Simulation summary

crystal; symmetry; case; method; remark; substitution energy [eV]
Sn3GeSi6; R3m; Al substituting for Sn (site 2 of 3), 1 in 12; MACE-MPA-0 (machine-learned potential); -; -0.06
Zn2Si2As3Sb; #5; Ge-for-Sb substitution (GeSb), 1 in 4; r2SCAN meta-GGA; -; 0.70
In7GaAs4Sb4; #6; Se-for-As substitution (SeAs) (site 4 of 4), 1 in 8; HSE06 hybrid DFT; doubtful: it includes the strain energy of another functional's geometry; -0.09
Pt2Al3; #164; In-for-Al substitution (InAl) (6-fold site), 1 in 27; BEEF-vdW; -; 1.44
L12 TiIr3; Pm-3m; W substituting for Ti, 1 in 8; TM; doubtful: it includes the strain energy of another functional's geometry; 1.05
MgTe; #44; As-for-Te substitution (AsTe), under +0.5% of biaxial strain in the (110) plane, 1 in 16; GGA-PBEsol; -; 2.07
Sc3FeSi3; #12; Ni-for-Fe substitution (NiFe), 1 in 6; r2SCAN+rVV10; -; -0.95
CuBC4N4; #215; F-for-N substitution (FN), 1 in 16; GGA-PBEsol; -; 1.29
BaAu4Bi; F-43m; Pt substituting for Au, 1 in 16; PET-MAD-S 1.6 (machine-learned potential); -; -0.03
Ti2Sn; #194; Lu-for-Ti substitution (LuTi) (11-fold site), 1 in 24; r2SCAN+SOC; doubtful: it includes the strain energy of another functional's geometry; 0.49
La2Ni4AuSb3; #115; Cd-for-Au substitution (CdAu), 1 in 4; WC; doubtful: it includes the strain energy of another functional's geometry; 0.27
Pt5Se6Te4; #2; As-for-Se substitution (AsSe) (site 2 of 3), 1 in 12; r2SCAN+rVV10; doubtful: it includes the strain energy of another functional's geometry; 0.17
In5P3As2; #12; Se-for-P substitution (SeP) (site 2 of 2), 1 in 9; PET-OMAD-S (machine-learned potential); -; -1.06
TiNb4C4; #87; O-for-C substitution (OC), 1 in 16; GGA-PBEsol; -; -2.19
K3Ni2F7; I4/mmm; Se substituting for F (site 3 of 3), 1 in 14; GGA-PBEsol; not the ground state; 4.95
Zn6SeTe5; Pmm2; Al substituting for Zn (site 1 of 4), 1 in 12; GGA-PBEsol; doubtful; 1.02
Ga5Al2As7; #44; Zn-for-Ga substitution (ZnGa) (site 3 of 3), 1 in 10; BEEF-vdW; doubtful: it includes the strain energy of another functional's geometry; 0.75
Ba2Si; #157; Ga-for-Si substitution (GaSi) (3-fold site), 1 in 9; r2SCAN meta-GGA; -; 0.56
Ni2InBi; #187; Sn-for-Bi substitution (SnBi) (site 1 of 2), 1 in 9; r2SCAN+SOC; doubtful: it includes the strain energy of another functional's geometry; -0.75
CdHg2S3; C2; Ga substituting for Hg, 1 in 8; HSE06+D3(BJ); doubtful: it includes the strain energy of another functional's geometry; 0.23
Ti2WNi; #225; Hf-for-Ti substitution (HfTi), 1 in 16; GGA-PBEsol; -; 0.35
MgScRhZn; F-43m; Cu substituting for Rh, 1 in 8; r2SCAN meta-GGA; -; 0.90
CaTiN2; #59; Se-for-N substitution (SeN) (6-fold site), 1 in 16; BLYP; doubtful: it includes the strain energy of another functional's geometry; 0.89
LuAgSn; #157; Bi-for-Sn substitution (BiSn) (next to 3 Ag and 6 Lu), 1 in 9; r2SCAN meta-GGA; -; 0.50
YCr2O6; #162; Mn-for-Cr substitution (MnCr), 1 in 6; vdW-DF; doubtful: it includes the strain energy of another functional's geometry; 0.58
Ga3Al4N7; #12; Hg-for-Al substitution (HgAl) (site 2 of 2), 1 in 16; r2SCAN+rVV10; -; 8.65
Mg3Zn5S5Se3; Pm; As substituting for Se (site 3 of 3), 1 in 6; r2SCAN meta-GGA; -; 2.39
BaSrPdAl; #160; In-for-Al substitution (InAl), 1 in 7; r2SCAN+rVV10; -; -0.24
Sc4Al3N7; #8; C-for-N substitution (CN) (site 4 of 7), 1 in 21; r2SCAN+D3(BJ); -; 4.43
Sc8CAs3S3; #166; P-for-As substitution (PAs), 1 in 6; r2SCAN+D3(BJ)-ATM; doubtful: it includes the strain energy of another functional's geometry; -0.39
Rb2CdPb; Cmcm; Sb substituting for Pb, 1 in 8; r2SCAN meta-GGA; doubtful; -0.70
4Hb-TaSe2; -; Au-for-Ta substitution (AuTa) (site 2 of 2), 1 in 12; BEEF-vdW; doubtful: it includes the strain energy of another functional's geometry; 3.64